Calculated properties

transition-state theory on r²SCAN+rVV10 predicts that a single Cu adatom on the W_0.75Mo_0.25 top layer of W(110) (remark: not checked against measurements; the added element's arrangement is assumed) has an adatom hop rate per path along the easy diffusion direction at 25 °C of 350000 s⁻¹, an adatom hop rate per path along the easy diffusion direction at 100 °C of 7.8e+06 s⁻¹, an adatom hop rate per path along the easy diffusion direction at 250 °C of 2.7e+08 s⁻¹ and an adatom hop rate per path along the easy diffusion direction at 400 °C of 1.9e+09 s⁻¹. transition-state theory on r²SCAN+rVV10 gives a single manganese atom on the (100) face of copper (remark: this method missed its lab check on barriers) an adatom hop rate per path along the easy diffusion direction at 25 °C of 340000 s⁻¹, an adatom hop rate per path along the easy diffusion direction at 100 °C of 8.5e+06 s⁻¹, an adatom hop rate per path along the easy diffusion direction at 250 °C of 3.4e+08 s⁻¹ and an adatom hop rate per path along the easy diffusion direction at 400 °C of 2.6e+09 s⁻¹. transition-state theory on RPBE predicts that a single tin atom on the (0001) face of cobalt (remark: the same calculation in r2SCAN+rVV10 missed its lab check on barriers; only a scale, as the barrier is under 3 kT) has an adatom hop rate per path along the easy diffusion direction at 25 °C of 3.1e+11 s⁻¹, an adatom hop rate per path along the easy diffusion direction at 100 °C of 3.8e+11 s⁻¹, an adatom hop rate per path along the easy diffusion direction at 250 °C of 4.6e+11 s⁻¹ and an adatom hop rate per path along the easy diffusion direction at 400 °C of 5.2e+11 s⁻¹. transition-state theory on PBEsol with r²SCAN+rVV10's prefactor predicts that a single Cu adatom on the Ru_0.75Ni_0.25 top layer of Ru(0001) (remark: not checked against measurements; the added element's arrangement is assumed) has an adatom hop rate per path along the easy diffusion direction at 25 °C of 6.4e+09 s⁻¹, an adatom hop rate per path along the easy diffusion direction at 100 °C of 2e+10 s⁻¹ and an adatom hop rate per path along the easy diffusion direction at 250 °C of 7.7e+10 s⁻¹. transition-state theory on r²SCAN+rVV10 gives a single Ru adatom on Mo(110) with Sb in a quarter of its top layer (remark: not checked against measurements; the adatom is partly embedded, or the surface buckles under it; the added element's arrangement is assumed) an adatom hop rate per path along the easy diffusion direction at 25 °C of 8.7e-07 s⁻¹, an adatom hop rate per path along the easy diffusion direction at 100 °C of 0.0043 s⁻¹, an adatom hop rate per path along the easy diffusion direction at 250 °C of 68 s⁻¹ and an adatom hop rate per path along the easy diffusion direction at 400 °C of 14000 s⁻¹. transition-state theory on PBEsol gives a single Rh adatom on one layer of pseudomorphic Cu on Rh(111) (remark: not checked against measurements; the added element's arrangement is assumed; only a scale, as the barrier is under 3 kT) an adatom hop rate per path along the easy diffusion direction at 250 °C of 2.8e+11 s⁻¹ and an adatom hop rate per path along the easy diffusion direction at 400 °C of 4.8e+11 s⁻¹. transition-state theory on r²SCAN+rVV10 predicts that a single molybdenum atom on the (111) face of silver (remark: this method missed its lab check on barriers; only a scale, as the barrier is under 3 kT) has an adatom hop rate per path along the easy diffusion direction at 25 °C of 3e+11 s⁻¹, an adatom hop rate per path along the easy diffusion direction at 100 °C of 3.9e+11 s⁻¹, an adatom hop rate per path along the easy diffusion direction at 250 °C of 5.3e+11 s⁻¹ and an adatom hop rate per path along the easy diffusion direction at 400 °C of 6.3e+11 s⁻¹. transition-state theory on PBEsol with r²SCAN+rVV10's prefactor predicts that a single Mo adatom on the Ta_0.75Mg_0.25 top layer of Ta(110) (remark: not checked against measurements; a lower route may have been missed; the adatom is metastable, as it's lower once it enters or rearranges the surface; the added element's arrangement is assumed) has an adatom hop rate per path along the easy diffusion direction at 25 °C of 1.8e-16 s⁻¹, an adatom hop rate per path along the easy diffusion direction at 100 °C of 1e-10 s⁻¹, an adatom hop rate per path along the easy diffusion direction at 250 °C of 0.00039 s⁻¹ and an adatom hop rate per path along the easy diffusion direction at 400 °C of 1.7 s⁻¹.